Task: estimate the DFT (r2SCAN) result for Zr4IrPt7Ag4 [Immm] (intermediate defect pair).
Answer: closest separation of the Ir atom pair 3.940 angstrom